Within DFT (PBE), antimony replacing cadmium (site 4 of 4) in MgCd4ZnTe6 in Cm, No. 8 (1 out of 12) is found to have a total spin magnetic moment of the cell of 1 μB and a highest spin moment of any atom of 0.314 μB.
a (100)-oriented orthorhombic IrSi surface (film thickness 5.5 Å) was studied in PET-OMAD-S (machine-learned potential), where its specific surface energy equals 2.69 J/m².
Within PBE+D3(BJ), Zn substituting for Al (site 2 of 2) in InGaAl2O6 in R3 (1 in 8) is found to have a theoretical maximum bandgap in the neighbourhood of the Fermi energy of 2.610 eV and a theoretical occupied-unoccupied gap of 0.000 eV.
In2AlN3 in Cmc21, No. 36 was studied in PBE+D4 (remark: doubtful: it includes the strain energy of another functional's geometry), where its ΔE_f equals -0.53 eV per atom.
Within DFT (PBE), ordered Mg0.8Zn0.1Cd0.1O in C2/m, No. 12 is found to have a conduction-band effective mass of 0.32 m_0.
RbC8 in P6/mmm was studied in MS2 (remark: doubtful), where its electronic DOS in a window of about ±0.4 eV centered on the Fermi energy equals 0.205 states/eV per atom.
Within WC, monoclinic AlGaO3 in C2/m is found to have a mixing energy relative to Ga2O3 and Al2O3 in the C2/m structure of 29.09 meV atom⁻¹.
Within r2SCAN meta-GGA, a (001)-oriented Li4RhH4 surface in I4/m, No. 87 (film thickness 8.0 Å) (remark: doubtful: it includes the strain energy of another functional's geometry) is found to have a specific surface energy of 0.68 J/m².
Phosphorus replacing carbon (site 1 of 3) in Nb2CN in Pm, No. 6 (1 out of 6) was studied in LAK (remark: doubtful: it includes the strain energy of another functional's geometry), where its energy of substitution equals 1.36 eV.
V2W3 in C2/m, No. 12 was studied in DFT (PBEsol), where its electronic DOS in a window of about ±0.2 eV centered on the Fermi energy equals 0.644 states/eV per atom.
Ru2CoCu in Pmmm, No. 47 was studied in SevenNet-l3i5 (machine-learned potential), where its bulk modulus B equals 236 GPa.
Within DFT (PBE), a (010)-oriented ordered GeS0.5Te0.5 surface in Cm, No. 8 (film thickness 8.1 Å) is found to have a mean nearest-neighbor separation of 2.528 Å, a vertical distance between the film's topmost and bottommost nuclei of 6.387 Å and a closest atom–atom distance of 2.389 Å.
A two-dimensional structure of GeSe2 in P-3m1, No. 164 (2 ML) was studied in rev-vdW-DF2, where its electronic DOS in a window of about ±0.2 eV centered on the Fermi energy equals 0.285 states/eV per atom.
A two-dimensional structure of ordered InSe0.5S0.5 in R3m, No. 160 (2 ML) was studied in PBE0@PBE (remark: doubtful), where its electron affinity equals 4.35 eV.
a (110)-oriented CsYHgSe3 surface in Cmcm, No. 63 (film thickness 4.1 Å) was studied in HSE06@PBE, where its ionization potential equals 5.43 eV.
A two-dimensional structure of Sb2SSeTe in R3m, No. 160 (number of layers: 1) was studied in PET-MAD-S 1.6+D3(BJ) (machine-learned potential), where its ΔE_f equals -0.14 eV per atom.
Within PW91, a (11-20)-oriented hcp Pt surface (film thickness 4.1 Å) is found to have a theoretical energy gap of 0.00 eV. Measurements on bulk Pt (phase not stated) find a band gap of 0 eV (a metal, no gap).
Within revPBE, a (101)-oriented Bi2O2Se surface in I4/mmm, No. 139 (film thickness 11.1 Å) is found to have an ionization potential of 4.42 eV. In the lab, Bi2O2Se (I4/mmm) shows an ionisation energy of 5.1 eV (n-type, valence band level).
A two-dimensional structure of Au2SO4 in Fddd, No. 70 (number of layers: 1) was studied in r²SCAN+D3(BJ), where its ΔE_f equals -0.60 eV per atom.
Within DFT (PBEsol), a (001)-oriented Ti3CN2 surface in I4/mmm, No. 139 (film thickness 6.4 Å) is found to have a specific surface energy of 1.37 J/m².
a (110)-oriented CoPd2Ni surface in Pmm2, No. 25 (film thickness 6.4 Å) was studied in r2SCAN meta-GGA, where its electronic DOS in a window of about ±0.2 eV centered on the Fermi energy equals 0.885 states/eV per atom, its near-E_F spin polarization equals -75.52 % and its highest spin moment of any atom equals 2.235 μB.
A neutral Y interstitial in YScSiO5 in C2 (32-atom cell, from the pure elements) was studied in vdW-DF2 (remark: doubtful: it includes the strain energy of another functional's geometry), where its formation energy E_f equals 4.56 eV.
Within r2SCAN meta-GGA, a (111)-oriented cubic Cs2ZrI6 surface (film thickness 6.7 Å) is found to have a mean nearest-neighbor separation of 3.119 Å, a vertical distance between the film's topmost and bottommost nuclei of 3.353 Å and a closest atom–atom distance of 2.879 Å.
Within DFT (PBE), a (10-10)-oriented InN surface (film thickness 9.3 Å) is found to have a mean nearest-neighbor separation of 2.119 Å, a vertical distance between the film's topmost and bottommost nuclei of 7.268 Å and a closest atom–atom distance of 2.063 Å.
Within DFT (PBE), the (100) surface of PdNiGeSi in Pmn21 (10.1 Å film) is found to have a specific surface energy of 1.26 J/m².
Phosphorus replacing sulfur in VSSe in P63mc, No. 186 (1 out of 8) was studied in DFT-LDA, where its electronic DOS in a window of about ±0.4 eV centered on the Fermi energy equals 0.646 states/eV per atom.
a (111)-oriented cubic Ag2O surface (film thickness 8.1 Å) was studied in DFT (PBEsol), where its specific surface energy equals 0.60 J/m².
Co substituting for Ru in Ru2FeSi in Fm-3m (1 in 16) was studied in DFT (PBE), where its unit-cell parameter a equals 5.891 Å, its average distance from the dopant site to its 8 nearest neighbors equals 2.521 Å and its ΔV/V (per-atom volumes) equals -0.666 %.
Neutral interstitial indium in ordered Al0.5In0.5GaS3 in R3, No. 146 (30-atom host supercell, chemical potentials taken from the elemental phases) was studied in DFT-LDA (remark: doubtful), where its formation energy E_f equals 1.86 eV.
Au3In2GaSb2 in Pmm2, No. 25 was studied in DFT (PBEsol), where its electronic DOS in a window of about ±0.4 eV centered on the Fermi energy equals 0.398 states/eV per atom.
a (110)-oriented CsCl-type NiAl surface (film thickness 8.2 Å) was studied in SevenNet-l3i5 (machine-learned potential), where its specific surface energy equals 1.48 J/m².
A (0001) film of SiO2 (about 9 Å thick, with Se for the outermost O) was studied in WC, where its ionization potential equals 6.43 eV.